* reaction Al(Me-amd)(C2H5)* → Al(C2H5)* + Me-amd* on Al/Cu-terminated η2-CuAl(001) (axes b < c < a), Me-amd: N,N'-dimethylacetamidinate: RPBE//rev-vdW-DF2 activation barrier relative to the adsorbed reactant 0.80 eV
* reaction Ir(MeCp)(cod)* → Ir(cod)* + (MeCp)* on Ir(211) precovered with 7.7 O per nm², 1.82 nm² cell, cod: 1,5-cyclooctadiene: RPBE//rev-vdW-DF2 (remark: an adsorbed state may be short-lived) activation barrier relative to the adsorbed reactant 2.21 eV
* bond scission of adsorbed Ni(PF3)3 that gives Ni(PF3)2* and PF3* on the Al-terminated (100) surface of NiAl: rev-vdW-DF2 (remark: this method missed its lab check; only an estimate, as no saddle converged) activation barrier relative to the adsorbed reactant 0.68 eV
* SiI3OH* dissociating to SiI3* + OH* on Mo/Si-terminated tetragonal MoSi2 (110): optB88-vdW//rev-vdW-DF2 (remark: the same calculation in rev-vdW-DF2 missed its lab check) activation barrier relative to the adsorbed reactant 1.24 eV, ETS relative to the gas-phase reactant -1.79 eV
* WOCl4* → WCl4* + O* on H-precovered, Si-terminated tetragonal WSi2(112) (7.2 H/nm²), periodic surface cell of 1.24 square nanometres: r2SCAN+rVV10//rev-vdW-DF2 (remark: the same calculation in rev-vdW-DF2 missed its lab check on clean surfaces' barriers; the layer rearranges into a higher form than its reference, and a lower one may exist; DFT didn't follow the whole path) activation barrier relative to the adsorbed reactant 1.29 eV
* dissociation of adsorbed Si3H8 into adsorbed SiH3SiH2SiH2 and H on the Si-terminated C54-TiSi2(111) surface precovered with 4.4 CH3CH(CH3)O/nm², periodic surface cell of 1.36 square nanometres: r2SCAN+rVV10//rev-vdW-DF2 (remark: the same calculation in rev-vdW-DF2 missed its lab check on clean surfaces' barriers; the surface itself rearranges; the layer rearranges into a lower form than its reference; an adsorbed state may be short-lived; it may split as it lands; the layer has a lower arrangement that the search missed; the saddle has no imaginary mode on a rigid slab; counts from the reactant's rearranged layer; the top may be too high, as its layer is in a higher form than the reactant's; the search may have missed a lower arrangement of the layer; the barrier may be too low, as DFT didn't follow the whole path) activation barrier relative to the adsorbed reactant 1.85 eV
* reaction HfH(NH2)CpCl2* → HfH(NH2)CpCl* + Cl* on Hf/N-terminated HfN(100): RPBE//rev-vdW-DF2 activation barrier relative to the adsorbed reactant 0.31 eV
* the reaction Ru(acac)2(CO)* → Ru(acac)(CO)* + acac* on Al/Ru-terminated RuAl(110), acac: acetylacetonate: optB88-vdW//rev-vdW-DF2 (remark: the same calculation in rev-vdW-DF2 missed its lab check) activation barrier relative to the adsorbed reactant 0.25 eV
* the reaction Al(iPr-amd)Cl* → AlCl* + iPr-amd* on Al/Cu-terminated θ-CuAl2(101), iPr-amd: N,N'-diisopropylacetamidinate: RPBE//rev-vdW-DF2 activation barrier relative to the adsorbed reactant 1.40 eV
* the reaction Ru(C2H5)Cp(CO)2* → RuCp(CO)2* + C2H5* on Ru(0001) precovered with 5.0 C2H5 per nm², 1.59 nm² cell: rev-vdW-DF2 (remark: this method missed its lab check on clean surfaces' barriers; the layer rearranges into a higher form than its reference, and a lower one may exist; the search may have missed a lower arrangement of the layer) activation barrier relative to the adsorbed reactant 0.80 eV
* reaction Ni(CH3CH(CH3)NCHCHNC(CH3)CH3)* → Ni* + CH3CH(CH3)NCHCHNC(CH3)CH3* on Ni/Si-terminated NiSi(010) (axes b < a < c): r2SCAN+rVV10//rev-vdW-DF2 (remark: the same calculation in rev-vdW-DF2 missed its lab check; only an estimate, as no saddle converged) activation barrier relative to the adsorbed reactant 1.28 eV
* the reaction MoO2I2* → MoOI2* + O* on Mo(321) precovered with 5.4 Si per nm², 1.11 nm² cell: r2SCAN+rVV10//rev-vdW-DF2 (remark: the same calculation in rev-vdW-DF2 missed its lab check on clean surfaces' barriers; it may split as it lands) activation barrier relative to the adsorbed reactant 0.40 eV
* the reaction SiH3N(CH3)2* → N(CH3)2* + SiH3* on Si-terminated Mo3Si(110) precovered with 5.9 I per nm², 1.35 nm² cell: optB88-vdW//rev-vdW-DF2 (remark: the same calculation in rev-vdW-DF2 missed its lab check on clean surfaces' barriers; the layer rearranges into a higher form than its reference, and a lower one may exist) activation barrier relative to the adsorbed reactant 2.42 eV, ETS relative to the gas-phase reactant 1.92 eV
* dissociation of adsorbed SiCl4 into SiCl3* and Cl* on Si-terminated NiSi2(111) bearing 3.5 CH3 per nm², periodic surface cell of 1.15 square nanometres: RPBE//rev-vdW-DF2 (remark: the saddle is mainly another motion than the bond's breaking; the reactant is unbound in this method, so this means little) activation barrier relative to the adsorbed reactant 1.49 eV
* RhF6(ads) → RhF5(ads) + F(ads) on Rh(111) at a B precoverage of 23.8 nm⁻², periodic surface cell of 1.01 square nanometres: r2SCAN+rVV10//rev-vdW-DF2 (remark: the same calculation in rev-vdW-DF2 missed its lab check on clean surfaces' barriers; the surface itself rearranges; the layer rearranges into a lower form than its reference; an adsorbed state may be short-lived; the layer has a lower arrangement that the search missed; counts from the reactant's rearranged layer; the slab's lower magnetic state isn't used) activation barrier relative to the adsorbed reactant 0.16 eV
* CH2OH* → HCHO* + H* on the N-terminated ε-TaN(10-11) surface: rev-vdW-DF2 (remark: this method missed its lab check) activation barrier relative to the adsorbed reactant 0.36 eV
* reaction CO* → C* + O* on Si-terminated HfSi(210) (axes b < c < a): rev-vdW-DF2 (remark: this method missed its lab check; the surface itself rearranges) activation barrier relative to the adsorbed reactant 1.44 eV, ETS relative to the gas-phase reactant 0.01 eV
* Si3H8* dissociation to SiH3SiH2* + SiH3* on Si-precovered CoSi(100) (Co/Si termination, 13.7 Si adatoms nm⁻²), periodic surface cell of 1.17 square nanometres: rev-vdW-DF2 (remark: this method missed its lab check on clean surfaces' barriers) activation barrier relative to the adsorbed reactant 0.95 eV, transition-state energy relative to the separately adsorbed products 2.17 eV, ETS relative to the gas-phase reactant 0.37 eV
* bond scission of adsorbed Al(CH2CHCH2)(CH3)2 that gives Al(CH2CHCH2)(CH3)* and CH3* on the Al-terminated (10-11) surface of Ni2Al3: optB88-vdW//rev-vdW-DF2 (remark: the same calculation in rev-vdW-DF2 missed its lab check) activation barrier relative to the adsorbed reactant 0.38 eV, ETS relative to the gas-phase reactant -1.90 eV
* reaction SiH3CH3* → CH3* + SiH3* on Si-terminated CoSi2(111) precovered with 3.4 (EtCp) per nm², periodic surface cell of 1.49 square nanometres: rev-vdW-DF2 (remark: this method missed its lab check on clean surfaces' barriers; the layer has a lower arrangement that the search missed; only an estimate, as no saddle converged) activation barrier relative to the adsorbed reactant 3.25 eV, ETS relative to the gas-phase reactant 2.93 eV